According to PBEsol+DMFT, CaCo2SiSb (I4mm) (+2.4% biaxial strain in the (001) plane) has a long-time d-shell moment in the paramagnet (maximum over sites) of 0.251 Bohr magnetons, a largest equal-time local magnetic moment of any d shell of 1.380 Bohr magnetons and a m*/m_band of 1.448.
According to PBEsol+DMFT, orthorhombic dicalcium cuprate (No. 71) (ε_biax = +1% in the (100) plane) has a long-time d-shell moment in the paramagnet (maximum over sites) of 0.761 Bohr magnetons and a largest equal-time local magnetic moment of any d shell of 0.909 Bohr magnetons.
At the PBEsol+DMFT level, B19 MoPt (under +1.2% shear between [010] and [001]) shows a long-time d-shell moment in the paramagnet (maximum over sites) of 0.116 Bohr magnetons, a largest equal-time local magnetic moment of any d shell of 1.757 Bohr magnetons and a m*/m_band of 1.083.
According to PBEsol+DMFT, Mo (Im-3m) (+1.6% biaxial strain in the (110) plane, other dimensions held) has a long-time d-shell moment in the paramagnet (maximum over sites) of 0.087 Bohr magnetons, a largest equal-time local magnetic moment of any d shell of 1.753 Bohr magnetons and a m*/m_band of 1.107.
At the PBEsol+DMFT level, monoclinic Co1 Ni1 Pd2 (No. 12) shows a long-time d-shell moment in the paramagnet (maximum over sites) of 1.885 Bohr magnetons and a largest equal-time local magnetic moment of any d shell of 1.982 Bohr magnetons.
At the PBEsol+DMFT level, hexagonal As1 Ru1 Zn1 (No. 189) shows a long-time d-shell moment in the paramagnet (maximum over sites) of 0.067 Bohr magnetons, a largest equal-time local magnetic moment of any d shell of 1.422 Bohr magnetons and a m*/m_band of 1.113.
At the PBEsol+DMFT level, trigonal Mo3 Pt1 S7 Te1 (No. 156) shows a long-time d-shell moment in the paramagnet (maximum over sites) of 0.053 Bohr magnetons, a largest equal-time local magnetic moment of any d shell of 1.752 Bohr magnetons and a m*/m_band of 1.010.
According to PBEsol+DMFT, tetragonal Mn1 Pt7 (No. 139) has a long-time d-shell moment in the paramagnet (maximum over sites) of 4.154 Bohr magnetons and a largest equal-time local magnetic moment of any d shell of 4.234 Bohr magnetons.
At the PBEsol+DMFT level, orthorhombic As1 Nb1 S1 (No. 71) (-3% strain applied along the [001] axis) shows a long-time d-shell moment in the paramagnet (maximum over sites) of 0.198 Bohr magnetons, a largest equal-time local magnetic moment of any d shell of 1.684 Bohr magnetons and a m*/m_band of 1.134.
At the PBEsol+DMFT level, tetragonal Co5 Rh1 (No. 123) (keeping the RhCu5 lattice) shows a long-time d-shell moment in the paramagnet (maximum over sites) of 1.057 Bohr magnetons, a largest equal-time local magnetic moment of any d shell of 1.723 Bohr magnetons and a m*/m_band of 2.841.
According to PBEsol+DMFT, Heusler MnCo2Sn (ε_biax = +1.5% in the (001) plane) has a long-time d-shell moment in the paramagnet (maximum over sites) of 3.572 Bohr magnetons and a largest equal-time local magnetic moment of any d shell of 3.719 Bohr magnetons.
According to PBEsol+DMFT, tetragonal Mo1 N1 Ta1 (No. 129) has a long-time d-shell moment in the paramagnet (maximum over sites) of 0.000 Bohr magnetons, a largest equal-time local magnetic moment of any d shell of 1.708 Bohr magnetons and a m*/m_band of 1.050.
At the PBEsol+DMFT level, orthorhombic Al1 Cu1 Ti1 (No. 74) shows a long-time d-shell moment in the paramagnet (maximum over sites) of 0.552 Bohr magnetons, a largest equal-time local magnetic moment of any d shell of 1.724 Bohr magnetons and a m*/m_band of 1.430.
At the PBEsol+DMFT level, VWTi2Si4 (Pmm2) shows a long-time d-shell moment in the paramagnet (maximum over sites) of 0.285 Bohr magnetons, a largest equal-time local magnetic moment of any d shell of 1.887 Bohr magnetons and a m*/m_band of 1.191.
According to PBEsol+DMFT, L12 TiIr3 (No. 221) has a long-time d-shell moment in the paramagnet (maximum over sites) of 0.068 Bohr magnetons, a largest equal-time local magnetic moment of any d shell of 1.564 Bohr magnetons and a m*/m_band of 1.015.
According to PBEsol+DMFT, VHf2S3Se3 (P3m1) (on the lattice of VPt2S3Se3) has a long-time d-shell moment in the paramagnet (maximum over sites) of 1.129 Bohr magnetons, a largest equal-time local magnetic moment of any d shell of 2.053 Bohr magnetons and a m*/m_band of 2.015.
According to PBEsol+DMFT, half-Heusler HfRhSb has a long-time d-shell moment in the paramagnet (maximum over sites) of 0.023 Bohr magnetons and a largest equal-time local magnetic moment of any d shell of 1.165 Bohr magnetons.
According to PBEsol+DMFT, B2 TiRu (No. 221) (under +6.75% shear between [001] and [110]) has a long-time d-shell moment in the paramagnet (maximum over sites) of 0.029 Bohr magnetons, a largest equal-time local magnetic moment of any d shell of 1.556 Bohr magnetons and a m*/m_band of 1.117.
At the PBEsol+DMFT level, hexagonal Co1 Cu1 (No. 194) shows a long-time d-shell moment in the paramagnet (maximum over sites) of 0.947 Bohr magnetons, a largest equal-time local magnetic moment of any d shell of 1.627 Bohr magnetons and a m*/m_band of 2.681.
At the PBEsol+DMFT level, cubic K2 O6 Ru1 Ta1 (No. 225) (remark: not the ground state) shows a long-time d-shell moment in the paramagnet (maximum over sites) of 2.235 Bohr magnetons and a largest equal-time local magnetic moment of any d shell of 2.582 Bohr magnetons.
At the PBEsol+DMFT level, L12 Ni3Sn (-0.8% strain applied along the [001] axis) shows a long-time d-shell moment in the paramagnet (maximum over sites) of 0.095 Bohr magnetons, a largest equal-time local magnetic moment of any d shell of 0.988 Bohr magnetons and a m*/m_band of 1.598.
At the PBEsol+DMFT level, monoclinic Cr1 Cu1 Te4 (No. 10) (ε_biax = +3% in the (100) plane) shows a long-time d-shell moment in the paramagnet (maximum over sites) of 3.488 Bohr magnetons and a largest equal-time local magnetic moment of any d shell of 3.689 Bohr magnetons.
According to PBEsol+DMFT, cubic Mn3 Pb1 (No. 225) (remark: not the ground state) has a long-time d-shell moment in the paramagnet (maximum over sites) of 3.832 Bohr magnetons and a largest equal-time local magnetic moment of any d shell of 3.925 Bohr magnetons.
At the PBEsol+DMFT level, Al2WMo (P4mm) shows a long-time d-shell moment in the paramagnet (maximum over sites) of 0.049 Bohr magnetons, a largest equal-time local magnetic moment of any d shell of 1.713 Bohr magnetons and a m*/m_band of 1.038.